First-principles data

formula & system & theory & remark & contrib. of named motion to band [%] \\
\hline
α-cristobalite SiO$_2$(101) with a single-silanol density of 4.9 nm⁻² & band of the torsion of CH3 bonded to N (mixed with the skeletal bend at N bonded to two C and Si; one mode per cell) at the reacting site after the step Hf-O-H* + SiH(NMe2)3 → Hf-O-SiH(NMe2)2* + HNMe2 (earlier: HfCl4 binds at O-H and loses Cl as HCl, then H2O replaces the grafted group's Cl with OH, releasing HCl (three times)), computational cell 1.6 nm² in area & r2SCAN+rVV10 & the product may have lower forms & 43 \\